compound & space group & method & result \\
\hline
Fe5IrTi6 & No. 71 & r²SCAN & net magnetization 0.093 T; spin polarization ratio at the Fermi level 34 % \\
Ba6AmCl2F12 & P-6 & r²SCAN & net magnetization 0.20 T \\
Br6LiMoNa & No. 163 & r2SCAN+U+rVV10 & net magnetization 0.095 T \\
C12H8Cl2CoN4S2 & No. 2 & r2SCAN+rVV10 & net magnetization 0.032 T \\
FeMn2Na2O12P3 & No. 5 & r2SCAN+U & net magnetization 0.26 T \\
AlF6FeIn & No. 5 & r2SCAN+U & net magnetization 0.33 T \\
BaGdKO6W & No. 216 & r²SCAN & net magnetization 0.55 T \\
Cl6RbSrU & No. 163 & r2SCAN+U & net magnetization 0.11 T \\
Mn3O12Se4 & No. 2 & r2SCAN+U+rVV10 & net magnetization 0.57 T \\
AlCu2Ni5 & No. 139 & r²SCAN & net magnetization 0.23 T; spin polarization ratio at the Fermi level -29 % \\
Al2Cu4HfSr & No. 187 & r²SCAN & net magnetization 0.037 T; spin polarization ratio at the Fermi level 4 % \\
AsMnNb & No. 189 & r²SCAN & net magnetization 0.23 T; spin polarization ratio at the Fermi level 23 % \\
RaAuAmSe3 & Cmcm & r2SCAN+rVV10 & net magnetization 0.42 T; spin polarization ratio at the Fermi level 100 % \\
Cl8Hg2MnNa & No. 2 & r2SCAN+U+rVV10 & net magnetization 0.16 T \\
Ca2CuO6Rh & No. 14 & r²SCAN & net magnetization 0.42 T; spin polarization ratio at the Fermi level -100 % \\
I6InRu & No. 5 & r2SCAN+rVV10 & net magnetization 0.040 T \\
BC7Cu8O40Sr16 & No. 1 & r²SCAN & net magnetization 0.002 T; spin polarization ratio at the Fermi level -3 % \\
MnMo6V5 & No. 71 & r²SCAN & net magnetization 0.030 T; spin polarization ratio at the Fermi level 4 % \\
CuMnNaSSe2 & No. 63 & r²SCAN & net magnetization 0.31 T; spin polarization ratio at the Fermi level 66 % \\
Cs3PuS8Y3 & No. 166 & r2SCAN+rVV10 & net magnetization 0.10 T \\
Ra2AmF8 & C2/m & r²SCAN & net magnetization 0.32 T \\
Ac2AgO8Pu & No. 2 & r²SCAN & net magnetization 0.061 T \\
Br4Cl3Cr3S & No. 156 & r2SCAN+U+rVV10 & net magnetization 0.41 T \\
F8Mo2O & No. 12 & r2SCAN+U+rVV10 & net magnetization 0.14 T \\